{"compound": "HfZrO4", "space_group": "Pc", "system": "Al on Zr's site next to interstitial H, polar orthorhombic phase, Hf and Zr in alternate (001) planes, charge -1, spin 1/2, about C1 symmetry, nucleus: O with 2 Zr at 2.11 to 2.30 Å and 2 Hf at 2.13 to 2.17 Å, 2.3 Å from the atom with the most spin", "method": "HSE06 hybrid DFT", "remark": "this charge is never the stable one", "principal ¹⁷O hyperfine value (smallest in size) [MHz]": -0.64, "principal ¹⁷O hyperfine value (middle in size) [MHz]": -1.42, "principal ¹⁷O hyperfine value (largest in size) [MHz]": -19.3, "core-polarization part of the isotropic ¹⁷O hyperfine coupling [MHz]": 3.85}
{"compound": "Si2N2O", "space_group": "Cmc21", "system": "Sb on Si's site, net spin 1 μB at charge -2 and 0 μB at charge -3, in a metastable form at charge -2", "method": "r2SCAN meta-GGA", "remark": "one charge is never the lowest (negative U); the same atoms are lower as another defect; such barriers missed their lab check, and real ones can be far lower", "classical capture barrier from the configuration-coordinate curves (electron capture at charge -2) [eV]": 0.01, "Marcus capture barrier (electron capture at charge -2) [eV]": 0.01, "Marcus capture barrier (hole capture at charge -3) [eV]": 2.32}
{"compound": "Ruddlesden-Popper Sr5Ti4O13 supercell of 2 formula units with 2 Al for Ti and 1 O vacancy", "system": "minimum-energy arrangement found, unstressed, SG C2, Ruddlesden-Popper parent axes a ≤ b, single domain, T = 0 K, fixed strain", "method": "r2SCAN+rVV10 with PBEsol's Born charges and ε∞", "remark": "this method missed its lab check; the cell is polar, so this may be a frozen ferroelectric's response", "lowest principal static permittivity": 30.5, "middle principal static permittivity": 88.4, "highest principal static permittivity": 89.8}
{"compound": "diamond-cubic Ge", "system": "C(Ge)–V(Ge) pair, at the measured lattice, charge -2, spin 1, about Cs symmetry, nucleus: Ge with 3 Ge at 2.49 to 2.52 Å, 4.19 Å from the atom with the most spin, mean of 2 alike", "method": "HSE06 hybrid DFT", "remark": "the isotropic part lacks core polarization", "isotropic ⁷³Ge hyperfine coupling a [MHz]": -95.6, "axial ⁷³Ge hyperfine coupling b (A∥ = a + 2b) [MHz]": -3.61}
{"compound": "reaction H2* → 2 H* on Al-terminated θ-CuAl2(001) precovered with 21.9 H per nm²", "system": "lateral cell area: 1.46 nm²", "method": "harmonic transition-state theory on optB88-vdW//rev-vdW-DF2", "remark": "the same calculation in rev-vdW-DF2 missed its lab check on clean surfaces' barriers; the surface itself rearranges; the layer rearranges into a higher form than its reference, and a lower one may exist", "log10 of the backward rate constant in s⁻¹ (300 °C, per site at unit coverages)": 5.7, "log10 of the reaction probability per collision from the gas (300 °C, if the layer doesn't block it)": -14.7}
{"compound": "hydrolysis of the Ga–As bond in the GaAs cluster model GaCl2(H2O)-AsH2 by H2O in aqueous solution", "system": "model with 3 extra explicit waters, bond hydrolysis in pure water", "method": "PBE0-D3(BJ)/SMD//B3LYP-D4", "remark": "this method missed its lab check; in ωB97M-V/SMD it lies below a neighboring minimum, so is no barrier from that side; includes the metal's uptake of water; the metal may hold too few waters", "Gibbs energy of the second transition state relative to the separated reactants (Ga-As breaks, 25 °C) [kJ/mol]": 32.9}
{"compound": "ordered GeSe0.75S0.25", "space_group": "P-1", "system": "Ga(Ge), chemically ordered alloy, 2i lattice site, coordination shell of 1 S and 2 Se with mean radius 2.53 Å", "method": "HSE06 hybrid DFT", "remark": "not checked against measurements", "highest stable charge [e]": 1, "lowest stable charge [e]": -1}
{"compound": "amorphous In-Ga-O with In:Ga = 1:5", "system": "O atom (bonded to 1 In and 2 Ga; 2.56 Å from the defect) at an O vacancy (charge +2; the missing O was bonded to 1 In and 2 Ga; nearest metals Ga at 2.1 Å, Ga at 2.4 Å, In at 2.5 Å, Ga at 3.6 Å and Ga at 3.6 Å)", "method": "HSE06 on r2SCAN geometries", "remark": "such values missed their lab check; a learned potential made the glass; includes a lasting rearrangement of the glass", "quadrupole coupling C_Q of ¹⁷O [MHz]": 3.26}
{"compound": "rutile TiO2 with 1 Sc for Ti and 1 interstitial Li in 16 formula units", "system": "lowest arrangement found, stress-free, space group P1, the ideal rutile cell's axes a ≤ b, single domain at 0 K and fixed strain", "method": "DFT-LDA", "remark": "the same calculation in r2SCAN+rVV10 missed its lab check; the rutile cell can't hold a distortion that may lower it; undoped rutile TiO2 comes out much too soft", "mean static permittivity": 146, "static permittivity along a": 115, "static permittivity along b": 132, "static permittivity along c": 192}
{"compound": "SiH4* → SiH3* + H* over Ni-terminated δ-Ni2Si(100) (axes b < a < c) in the presence of 13.4 Si per nm²", "system": "lateral cell area: 1.05 nm²", "method": "rev-vdW-DF2", "remark": "the surface itself rearranges", "Si-H distance in the transition state (breaking bond) [Å]": 1.78, "magnitude of the transition state's imaginary frequency (rigid slab) [cm-1]": 350, "net Bader charge on the adsorbate in the transition state [e]": -0.30, "zero-point correction to the forward barrier [eV]": -0.07}
{"compound": "OSG (SiCOH) with one methyl group per three Si atoms (modeled as Si30C10O55H30)", "system": "reaction Si-CH3 + CH3OH → Si-OCH3 + CH4 of one molecule with one Si-CH3 bond, at one 1.83 Å bond picked as typical, with the attacked Si bonded to O at 1.61, O at 1.62, O at 1.64 and C at 1.83 Å, and the leaving C to 3 H and 1 Si at angles of 110°, 111° and 112° to the bond, at the transition state", "method": "r2SCAN+rVV10", "remark": "the glass is a bond-switching model", "Bader charge of the attacked Si [e]": 3.21, "Bader charge of the leaving C [e]": -0.62, "Bader charge of the molecule's O [e]": -1.33, "Bader charge of the transferred H [e]": 0.56}
{"compound": "amorphous SiO2 with 4.1 OH per nm²", "system": "band of the bend of OH bonded to Si (mixed with the motion of the slab's own bonds; the lower in wavenumber of 2 such; one mode per cell) at the reacting site before the step O-H* + SiCl4 → O-SiCl3* + HCl, 1.5 nm² cell", "method": "GGA-PBEsol", "remark": "not checked against measurements; one small patch, and a learned potential made the glass; less sure, as it couples to atoms that were held", "infrared intensity (per cell, field normal to the surface) [km/mol]": 21}
{"compound": "amorphous In-Zn-O with In:Zn = 5:1", "system": "O atom (bonded to 3 In; 2.96 Å from the defect) at an O vacancy (charge 0; the missing O was bonded to 3 In; nearest metals In at 1.6 Å, In at 1.9 Å, In at 2.1 Å, In at 3.6 Å and In at 3.6 Å)", "method": "r2SCAN meta-GGA", "remark": "not checked against measurements; a learned potential made the glass; with the core hole its sign may differ", "initial-state O 1s binding-energy shift (relative to its element's mean in the defect-free film) [eV]": -0.58, "initial-state O 1s binding-energy shift (relative to the same atom without the defect) [eV]": 0.17}
{"compound": "the reaction SiI2N(CH3)2* → N(CH3)2* + SiI2* on Mo/Si-terminated tetragonal MoSi2(110)", "method": "harmonic transition-state theory on optB88-vdW//rev-vdW-DF2", "remark": "the same calculation in rev-vdW-DF2 missed its lab check on barriers; the barrier may be far too high, as the path may not begin at the reactant's lowest pose", "log10 of the backward rate constant in s⁻¹ (300 °C, per site at unit coverages)": 5.5}
{"compound": "amorphous Ga-Zn-O with Ga:Zn = 2:1", "system": "O atom (neighbours Ga at 1.82 Å (which has 5 O), Zn at 1.90 Å (4 O), Zn at 1.94 Å (4 O)), sample 3, generated by quenching, no defect introduced, smeared by 1 eV, energy axis anchored to the peak position measured for ZnO", "method": "r2SCAN with half a core hole", "remark": "not checked against measurements; a learned potential made the glass", "peak cross-section of the O K-edge absorption (1st of 2 peaks) [Mb]": 1.35, "peak cross-section of the O K-edge absorption (2nd of 2 peaks) [Mb]": 0.80}
{"compound": "aqueous cleavage of the Si-Ge bond of Si(OH)-Ge at a corner of a ten-atom cage cut from silicon and capped with H, as on a (111) face, with Si elsewhere (a cluster model of SiGe) by F⁻", "system": "3 additional explicit water molecules, 1 M etchant, associative mechanism", "method": "ωB97M-V/C-PCM//B3LYP-D4", "remark": "this method missed its lab check", "Gibbs energy of the reactant complex relative to the separated reactants (25 °C) [kJ/mol]": 21.0, "Gibbs energy of the first transition state relative to the separated reactants (Si-F forms, 25 °C) [kJ/mol]": 36.5, "Gibbs energy of the first intermediate relative to the separated reactants (adduct, 25 °C) [kJ/mol]": 12.5, "Gibbs energy of the second intermediate relative to the separated reactants (with the bond broken and a new group on the center, 25 °C) [kJ/mol]": 12.5, "Gibbs energy of the third transition state relative to the separated reactants (H transfer, 25 °C) [kJ/mol]": 46.2, "Gibbs energy of the product complex relative to the separated reactants (25 °C) [kJ/mol]": -25.8}
{"compound": "hydroxylated anatase TiO2(001), with 4.7 terminal OH per nm²", "system": "recoil ejection of OH from the surface, OH with 1 O-Ti bond to the surface given a translational kick straight out along the normal, its O starting 0.75 Å under the highest atom, in a 1.28 nm² cell at 0 K", "method": "r2SCAN molecular dynamics", "remark": "not checked against measurements", "outward kinetic energy left to the OH once it has escaped (estimated after a recoil of 5.724 eV) [eV]": 0.13, "outward kinetic energy left to the OH once it has escaped (estimated after a recoil of 7.563 eV) [eV]": 2.14}
{"compound": "wurtzite GaN", "space_group": "P63mc", "system": "Mn on Ga's site next to Si on Ga's site, charge 0, spin 5/2, about Cs symmetry, nucleus: Ga with 4 N at 1.91 to 1.97 Å, 3.19 Å from the atom with the most spin, mean of 2 alike", "method": "HSE06 hybrid DFT", "remark": "the isotropic part lacks core polarization", "principal ⁶⁹Ga hyperfine value (smallest in size) [MHz]": 6.84, "principal ⁶⁹Ga hyperfine value (middle in size) [MHz]": 7.55, "principal ⁶⁹Ga hyperfine value (largest in size) [MHz]": 9.08}
{"compound": "H_O (one H on an O site) in amorphous Ga-Sn-Zn oxide with Ga:Sn:Zn = 1:2:4", "method": "HISS", "remark": "a learned potential made the glass; not checked against measurements", "standard deviation over sites of the lowest single-hop barrier (charge +1, from H on metal to a hydroxyl) [eV]": 0.68, "standard deviation over sites of the lowest single-hop barrier (charge +1, H moves among the metals) [eV]": 0.88}
{"compound": "O diffusion along the coincidence interface of Mo(110) with N-terminated wurtzite AlN(000-1)", "system": "near-coincidence 6:5 cell, rotated through 19.5°, AlN layer under 1.4% and -0.6% in-plane strain", "method": "GGA-PBEsol", "remark": "the same calculation in r2SCAN missed its lab check; an idealized interface", "energy of the substitutional O above the most stable state of O there [eV]": 0.00, "energy of the interstitial O above the most stable state of O there [eV]": 0.31}
{"compound": "GaSb", "space_group": "F-43m", "system": "struck Ga lattice atom, PKA bonded to 4 Sb, 144-atom supercell, T = 0 K, recoil about 3° off [111] and 3° from the direction to a bonded neighbor, impact parameter 0.1 Å with the Sb atom 2.6 Å ahead", "method": "r2SCAN molecular dynamics", "remark": "not checked against measurements; the pseudopotentials are a few % off in the closest collision", "threshold displacement energy (for any lasting damage) [eV]": 13.7, "threshold displacement energy (for a Frenkel pair, not necessarily of the struck atom) [eV]": 13.7}
{"compound": "amorphous In-Ga-O with In:Ga = 2:1", "system": "O atom (neighbours Ga at 1.92 Å (which has 4 O), In at 2.23 Å (6 O), In at 2.27 Å (5 O), In at 2.40 Å (6 O); 2.77 Å from the defect) at an O vacancy holding one H (charge +1; as H on metal; the missing O was bonded to 1 In and 2 Ga; nearest metals Ga at 1.9 Å, Ga at 2.5 Å, In at 2.6 Å, In at 2.9 Å and Ga at 3.6 Å)", "method": "LAK ΔSCF on r2SCAN geometries", "remark": "not checked against measurements; a learned potential made the glass; without the cell's charged background, about 0.2 eV higher per unit of positive charge", "core-level O 1s binding-energy shift (relative to its element's mean in the defect-free film) [eV]": 0.69}
{"compound": "amorphous In-Ga-Zn-O (In:Ga:Zn = 3:1:1)", "system": "O atom (bonded to 2 In, 1 Ga and 1 Zn; 3.99 Å from the defect) at interstitial H (charge -1; as H on metal; nearest metals In at 1.8 Å, In at 2.0 Å, Ga at 3.2 Å, Zn at 3.3 Å and Ga at 3.5 Å)", "method": "r2SCAN meta-GGA", "remark": "such values missed their lab check; a learned potential made the glass; usually not the lowest form at this charge", "quadrupole coupling C_Q of ¹⁷O [MHz]": 2.48, "field-gradient asymmetry η": 0.61}
{"compound": "diamond cubic Si", "system": "Al(Si)–Se(Si) pair, N↑ − N↓ equivalent to 0 μB at q = +1 and 1 μB at q = 0", "method": "DD-r2SCAN", "remark": "such values missed their lab check", "vertical emission energy if radiative (electron capture at charge +1) [eV]": 0.24, "vertical photoionization energy (electron release from charge 0) [eV]": 0.35, "vertical emission energy if radiative (hole capture at charge 0) [eV]": 0.80, "vertical photoionization energy (hole release from charge +1) [eV]": 0.90}
{"compound": "Ir", "space_group": "Fm-3m", "system": "K(Ir)", "method": "r2SCAN meta-GGA", "Bader charge of K [e]": 0.54, "magnetic moment of K [μB]": 0, "relaxation volume [Å³]": 7.2, "shortest K-Ir distance [Å]": 2.79}
{"compound": "rutile SnO2", "system": "P(O), N↑ − N↓ equivalent to 1 μB at q = +4 and 0 μB at q = +3", "method": "DD-r2SCAN", "remark": "it has rearranged away from the named sites; one charge is never the lowest (negative U); the same atoms are lower as another defect; an unsure charge correction", "transition level above valence band (+4/+3) [eV]": 3.15, "transition level below conduction band (+4/+3) [eV]": 0.84}
{"compound": "thermal ALD of TiAl on Al-terminated γ-TiAl(110) from TiCpCl3, then Al(CH3CH(CH2)CH3)3", "system": "doses: 10 Pa for 2 s then 100 Pa for 10 s, with 5 s purges", "method": "a mean-field microkinetic model on r2SCAN+rVV10//rev-vdW-DF2 (worse than guessing on published processes)", "remark": "this model missed its lab check; the model has no sink for the precursor's carbon, so any that stays limits growth; saturation is unsure, as dense layers rebuild the surface; the slab's lower magnetic state isn't used; no growth of TiAl, with solid TiC favoured; that may be false, as this functional puts deposition too far uphill; the co-reactant alone keeps depositing its own metal", "net Al growth per cycle (200 °C) [atoms/nm²]": 0.00, "net Ti growth per cycle (200 °C) [atoms/nm²]": 0.00, "net Al growth per cycle (300 °C) [atoms/nm²]": 0.00, "net Ti growth per cycle (300 °C) [atoms/nm²]": 0.00}
{"compound": "decomposition of adsorbed Ru(acac)3 to adsorbed Ru(acac)2 and adsorbed acetylacetonate on the ruthenium (0001) surface precovered with 15.7 zinc atoms per square nanometer", "system": "1.59 nm² cell, acac: acetylacetonate", "method": "harmonic transition-state theory on r2SCAN+rVV10//rev-vdW-DF2", "remark": "the same calculation in rev-vdW-DF2 missed its lab check on clean surfaces' barriers; DFT didn't follow the whole path; may be too fast, as any rise to the separated fragments isn't counted", "log10 of the forward rate constant in s⁻¹ (200 °C)": 7.1, "log10 of the forward rate constant in s⁻¹ (300 °C)": 7.9, "log10 of the forward rate constant in s⁻¹ (400 °C)": 8.4, "log10 of the reaction probability per collision from the gas (300 °C)": -5.6}
{"compound": "a-HfO2 on a-In3GaZn2O8", "system": "O atom (bonded to 1 H at 1.01 Å, 2 Hf at 2.27 to 2.33 Å and 1 In at 2.36 Å; bonded to the added H; 0.5 Å into the amorphous HfO2 from the interface) at an O vacancy with added 2 H (charge +4; at the interface) in a stack", "method": "HSE06 ΔSCF", "remark": "atoms' shifts narrowly missed their lab check; one small model of the interface; includes a wider rearrangement of the stack; the passivant doesn't stay bonded at the defect", "core-level O 1s binding-energy shift (relative to the same atom without the defect) [eV]": 2.03}
{"compound": "reaction Ni(CH2CHCH2)Cp(g) + 8 NH3(g) → Ni(s) + 8 HCN(g) + 13 H2(g)", "method": "optB88-vdW//rev-vdW-DF2", "remark": "this method missed its lab check, putting depositions too far uphill", "electronic reaction energy [eV]": 14.98, "reaction free energy with each gas at 1 bar (200 °C) [eV]": 4.46, "reaction free energy with each gas at 1 bar (300 °C) [eV]": 2.88, "reaction free energy with each gas at 1 bar (400 °C) [eV]": 1.27}
{"compound": "rutile MgF2", "space_group": "P42/mnm", "system": "Bi(Mg)", "method": "HSE06 hybrid DFT", "remark": "spin-orbit coupling matters here, and is left out; the host's gap may be too narrow", "transition level above valence band (-2/-3) [eV]": 9.07, "transition level below conduction band (-2/-3) [eV]": 0.39}
{"compound": "an O vacancy near the interface of nitrided SiO2 on the polar faces of 4H-SiC", "system": "2.1 Å into the amorphous SiO2 from interface 1, the Si face, (0001), of 4H-SiC against nitrided SiO2, total charge 0, reaction: Si-Si + HF → Si-F + H-Si", "method": "r2SCAN+rVV10 + transition-state theory with a kT/h prefactor", "remark": "one path at one site in one model; an end point may not be fully relaxed; not checked against measurements", "log10 of the zero-point-corrected forward rate per second (at 125 °C)": 4.6, "log10 of the zero-point-corrected forward rate per second (at 400 °C)": 8.2, "log10 of the zero-point-corrected reverse rate per second (at 125 °C)": -27.2, "log10 of the zero-point-corrected reverse rate per second (at 400 °C)": -10.6}